DFT results

ordered Ga0.5Al0.5Sb [No. 115], palladium replacing aluminum (PdAl), chemically ordered alloy
functional: r2SCAN+rVV10
Bader charge of the Pd atom (defect charge 0): -0.44 e
Bader charge of the Pd atom (defect charge -1): -0.44 e
Bader charge of the Pd atom (defect charge -2): -0.51 e